Calculated properties

LaMg2Pd in Cmcm; r2SCAN; electronic DOS at the Fermi energy: 0.52 per eV per atom
Pd2InSe3 in P-3m1, No. 164; r2SCAN; electronic DOS at the Fermi energy: 0.39 per eV per atom
Hf2Zr3NbN6 in C2/m, No. 12; r2SCAN; electronic DOS at the Fermi energy: 0.31 per eV per atom
ScIr2 in P63/mmc, No. 194; r2SCAN; electronic DOS at the Fermi energy: 0.34 per eV per atom